First-principles data

CoP2O7 (P21) by r²SCAN+U -> volume 12 Å³/atom
BaSr₂O₃ (Immm), substitutional Cl on the O site, site 4j at 0.5 0 0.18, in the growth that favours it most by r²SCAN with HSE06 band edges (remark: further charges may be stable) -> formation energy with Fermi level in mid gap 0.09 eV
KMnAcCl₆ (P-31c) by r²SCAN + SOC -> orbital moments (spins along c, Mn) 0.004 μB, orbital moments (spins along [1 −1 0], Mn) 0.004 μB
SrZrPt₂Zn₂ (P-3m1) by r²SCAN -> field gradient Vzz (Pt) 19.8 ×10²¹ V/m², field gradient's asymmetry (Pt) 0.00
Rh6PtSn (C2/m) by r²SCAN -> elastic constant (C25) -3.9 GPa
alpha-SnS (Pnma), In on Sn's site by DD-RSH-CAM -> transition level above valence band (+1/0) 0.16 eV, transition level below conduction band (+1/0) 0.92 eV, transition level above valence band (0/-1) 0.29 eV, transition level below conduction band (0/-1) 0.79 eV
LaMg₃Ir (P2₁/m) by r²SCAN -> quadrupole coupling size (Ir) 642 MHz, highest NQR line (Ir) 346 MHz
CaFeBN (P4/nmm) by r²SCAN + SOC -> magnetic anisotropy constant -1.42 MJ/m³, magnetic anisotropy energy -0.43 meV per magnetic atom
BaAuSb₃ (P2₁/m) by r²SCAN+rVV10 -> field gradient Vzz (Au) -8.20 ×10²¹ V/m², field gradient's asymmetry (Au) 0.48, quadrupole coupling size (Au) 109 MHz, highest NQR line (Au) 56.3 MHz
TlAgHgTe₂ (C2/m) by r²SCAN+rVV10 -> quadrupole coupling size (Hg) 478 MHz, highest NQR line (Hg) 240 MHz
TiSn₂O₄ (P4₂/mbc), substitutional F on the O site, site 8h at 0.1 0.62 0, in the growth that favours it most by r²SCAN with HSE06 band edges (remark: further charges may be stable) -> formation energy with Fermi level in mid gap 0.14 eV
GeIrSe (P2₁/c), Mössbauer signal from 193Ir nuclei by r²SCAN -> quadrupole splitting (Ir) 2.29 mm/s, field gradient Vzz (Ir) 14.7 ×10²¹ V/m², field gradient's asymmetry (Ir) 0.24
MgCrP₂O₇ (C2) by r²SCAN + SOC -> orbital moments (spins along [−0.65 0 1], Cr) -0.036 μB, orbital moments (spins along [0.70 0 1], Cr) -0.011 μB
In₃AlF₆ (Fmmm) by r²SCAN shifted to the HSE06 gap -> direct absorption at 589 nm 7.5 per μm
CoNi14Al (Amm2) by r²SCAN + SOC -> magnetic anisotropy constant 0.050 MJ/m³, magnetic anisotropy energy 0.0035 meV per magnetic atom
MgNiO₃ (R-3), valence-band holes by HSE06 + SOC (remark: The holes are so heavy that they may hop rather than move in bands, which the calculation assumes) -> Seebeck coefficient at 600 K (doping 1e+18 per cm³) 907 μV/K, Seebeck coefficient at 600 K (doping 1e+19 per cm³) 709 μV/K, Seebeck coefficient at 600 K (doping 1e+20 per cm³) 510 μV/K, Seebeck coefficient at 600 K (doping 1e+21 per cm³) 312 μV/K
Rb3CaHg2Cl9 (P-3m1) by r²SCAN+rVV10 -> field gradient Vzz (Hg) 0.00 ×10²¹ V/m²
TlBa₃IrO₆ (R-3c) by r²SCAN shifted to the HSE06 gap -> direct absorption at 589 nm 26 per μm
Zr₃CN₂ (Immm) by r²SCAN -> rms displacement along one axis at 298 K (Zr) 0.052 Å, rms displacement along one axis at 298 K (C) 0.059 Å, rms displacement along one axis at 298 K (N) 0.062 Å
HgPdP₂O₇ (C2/c), at 300 K by r²SCAN -> lattice thermal conductivity within one 100 nm grain (a) 1.6 W/(m K), lattice thermal conductivity within one 100 nm grain (b) 1.2 W/(m K), lattice thermal conductivity within one 100 nm grain (c) 1.8 W/(m K)
a-Fe₀.₅₈B₀.₂₆Zr₀.₁₁Mo₀.₀₅ by r²SCAN (remark: a learned potential made the glass; the density missed its lab check) -> mean coordination by solid-angle shells 11.560, mean bond length by solid-angle shells 2.518 Å
HoVO₃ (P2₁/c) by r²SCAN+U -> formation energy -3.3 eV/atom
Ruddlesden-Popper barium orthostannate (I4/mmm), substitutional Sb on the Sn site, in the growth that favours it most by r²SCAN with HSE06 band edges -> formation energy with Fermi level in mid gap -0.84 eV
W₂MoSe₄S₂ (P3m1), valence-band holes by HSE06 + SOC -> highest power factor over relaxation time (with a coefficient of at least 100 microvolt per K, 600 K) 6.6 ×10¹⁰ W/(m K² s), highest power factor over relaxation time (with a coefficient of at least 100 microvolt per K, 900 K) 16 ×10¹⁰ W/(m K² s)
calcium monofluoride (CaF) (P4/nmm) by r²SCAN+rVV10 -> daylight through a 10 nm film 83 %
molybdenum sulfide selenide (MoSeS) (P-3m1) by HSE06 + SOC -> undoped Seebeck coefficient (600 K) -225 μV/K
Rh₂CuSb (Fm-3m) by r²SCAN (remark: elastically unstable) -> elastic constant (C11) 154 GPa
Nb12MnAl3 (Pmmm) by r²SCAN + SOC -> magnetic anisotropy constant 0.029 MJ/m³, magnetic anisotropy energy 0.050 meV per magnetic atom
Ti₂NiIrCu₂Al₂ (P-4m2) by r²SCAN -> quadrupole coupling size (Ni) 0.260 MHz, highest NQR line (Ni) 0.130 MHz, field gradient Vzz (Ir) 1.46 ×10²¹ V/m², field gradient's asymmetry (Ir) 0.00, quadrupole coupling size (Ir) 28.9 MHz, highest NQR line (Ir) 14.4 MHz
a-Zr₀.₆₄Si₀.₃₆ by r²SCAN (remark: a learned potential made the glass) -> Young's modulus 116.255 GPa
GaAl₂N₃ (Cm), Al self-interstitial by HSE06 (remark: further charges may be stable) -> transition level above valence band (+3/+1) 2.70 eV, transition level below conduction band (+3/+1) 1.98 eV
VFeRh₂ (I4/mmm) by r²SCAN + SOC -> orbital moments (spins along c, Fe) 0.055 μB, orbital moments (spins along a, Fe) 0.050 μB